formula  symmetry  system  method  result  expt.
tetragonal TaCu3  P4/mmm  lattice parameters set to FeCu3 values  LDA (VWN)  density of states within about 0.4 eV of the Fermi level 1.307 states/eV per atom  -
cubic Mn4Co4BiSb3  P-43m  -  PBEsol+SOC  density of states within about 0.4 eV of the Fermi level 0.683 states/eV per atom; largest spin moment on one atom 3.180 μB; largest orbital moment on one atom, in size 0.040 μB  -
monoclinic Sc6InBi2S3  C2/m  lattice parameters set to Sc6InGa2S3 values  DFT (r2SCAN)  density of states within about 0.4 eV of the Fermi level 0.547 states/eV per atom  -
monoclinic Ba8ZnCd3  C2/m  -  DFT (PBEsol)  density of states within about 0.4 eV of the Fermi level 1.017 states/eV per atom; shear modulus (Hill average) 10.29 GPa; Young's modulus (Hill average) 25.40 GPa; highest zone-centre vibration of the computed cell 93.27 cm⁻¹; energy of mixing from Ba2Zn and Ba2Cd in the I4/mmm structure 2.858 meV/atom; Poisson's ratio (Hill average) 0.234  -
rhombohedral Hf3ZrMo6Cr2  R3m  -  DFT (PBEsol)  density of states within about 0.4 eV of the Fermi level 0.649 states/eV per atom  -
monoclinic SnSi4Ge2C  Pm  -  hybrid DFT (HSE06)  density of states within about 0.4 eV of the Fermi level 0.092 states/eV per atom; highest zone-centre vibration of the computed cell 760.0 cm⁻¹; energy of mixing from SnSi6C and SnGe6C in the Pm structure -5.265 meV/atom  -
cubic Y6InBiC2  Fm-3m  -  HSE12  density of states within about 0.4 eV of the Fermi level 0.369 states/eV per atom; shear modulus (Hill average) 67.29 GPa; Young's modulus (Hill average) 159.5 GPa; elastic constant C11 183.8 GPa; elastic constant C12 34.62 GPa; elastic constant C44 62.83 GPa  -
Fe3O4  Fd-3m  at 5 GPa  SOGGA11  density of states within about 0.4 eV of the Fermi level 0.905 states/eV per atom; spin polarisation near the Fermi level -91.61 %; largest spin moment on one atom 3.429 μB  Fe3O4 (Fd-3m) at ambient pressure: ordered moment 3.6 μB (single crystal, for Fe, 298 K, B (octahedral) site, possibly 1.2% Ti, room temperature uncertain)
orthorhombic Ni2MoWGe4Si4  C222  lattice parameters set to Ti2MoWGe4Si4 values  vdW-DF  density of states within about 0.4 eV of the Fermi level 0.671 states/eV per atom  -
orthorhombic TiZn  Pmma  lattice parameters set to TiAl values  optB88-vdW  density of states within about 0.4 eV of the Fermi level 1.056 states/eV per atom  -
monoclinic MnCo3Ga2  P2/m  -  DFT (r2SCAN)  density of states within about 0.4 eV of the Fermi level 0.672 states/eV per atom; spin polarisation near the Fermi level -6.35 %; largest spin moment on one atom 3.362 μB  -
rhombohedral MnNi3  R-3m  -  HSE12  density of states within about 0.4 eV of the Fermi level 0.348 states/eV per atom; spin polarisation near the Fermi level -45.61 %; largest spin moment on one atom 4.013 μB  MnNi3 (Pm-3m): ordered moment 3.18 μB (powder, for Mn, ordered, W = 0.905, neutron diffraction)